Calculated properties

r²SCAN+D3(BJ) predicts that a 2D slab of monoclinic WMo2ReS8 (Cm, no. 8) (layer count 2) has a D(E) averaged from about 0.2 eV below to about 0.2 eV above E_F of 0.360 states/eV per atom.

DFT-PBEsol predicts that monoclinic InGaLu2O6 (C2/m, no. 12) has a ΔH_f of -2.66 eV/atom.

HISS predicts that rhombohedral CsScTl2Cl6 (R3, no. 146) has a calculated largest energy gap near the Fermi level of 5.213 eV and a calculated E_gap (HOMO-LUMO) of 5.213 eV.

DFT-PBEsol gives orthorhombic Be2Ag4SiGeTe8 (Amm2, no. 38) an average nearest-neighbor distance around Ge (CN = 4) of 2.660 Å.

DFT-PBEsol gives a neutral Pd monovacancy in monoclinic Pt5Pd2Zn (C2/m, no. 12) (32-atom simulation cell) a D(E) averaged from about 0.4 eV below to about 0.4 eV above E_F of 0.990 states/eV per atom.

SevenNet-0+D3(BJ) (machine-learned potential) gives monoclinic K2SrZn2Se3S (Cm, no. 8) an elastic Debye temperature θ_D of 193.0 K.

MACE-MPA-0 (machine-learned potential) predicts that a neutral C vacancy (next to 6 Ta) in Ta3Nb3W2C4 (P3m1) (48-atom cell, from the pure elements) has an energy of formation of 2.58 eV.

PBEsol+DMFT gives Cr incorporated on the Te sublattice in beta-TeO3 (1 out of 8) a maximum PM-phase persistent d-shell moment of 0.000 μ_B and a maximum short-time (τ = 0) d-shell moment of 1.742 μ_B.

HISS gives the (110) surface plane of triclinic Sc8Hf2Zr (P-1, no. 2) (8.6 Å thin film) (remark: doubtful: it includes the strain energy of another functional's geometry) a surface energy of 1.59 J/m^2.

r²SCAN+D3(BJ) predicts that a sheet of Hf2ZrTaSe8 (Pm) (2 layers) has a calculated energy gap of 0.00 eV.

DFT-HSE06 gives a neutral Sr-on-La antisite in SrLa2RuO6 (R-3) (30-atom cell) a mean outward relaxation of the nearest neighbours around the defect of 0.099 Å and a displacement d_max of the most displaced host atom of 0.135 Å.

r²SCAN+D3(BJ)-ATM predicts that the (010) surface plane of monoclinic CuCdAlS3 (Cm, no. 8) (5.7 Å thin film) has a calculated smallest direct gap of 1.549 eV.

r²SCAN+rVV10 gives the (110) surface plane of cubic NbRhCuIn (F-43m, no. 216) (6.7 Å thin film) a work function φ of 4.52 eV.

TM predicts that the (110) surface plane of tetragonal ZrMoO4 (I41/amd, no. 141) (7.0 Å thin film) has an electron affinity (EA) of 2.90 eV.

PET-OMat-S (machine-learned potential) predicts that the (10-10) surface plane of hexagonal Mg6ZnIn2 (P-62m, no. 189) (7.0 Å thin film) has a surface energy of 0.59 J/m^2.

DFT-HSE06 predicts that Te incorporated on the Br sublattice (site 1 of 2) in rhombohedral Na2CaGeBr6 (R3, no. 146) (1 out of 18) has a unit-cell edge length a of 7.373 Å, a lattice constant c of 19.82 Å, a mean distance between the dopant and its 4 nearest neighbours of 3.143 Å and a ΔV/V (per-atom volumes) of 1.581 %.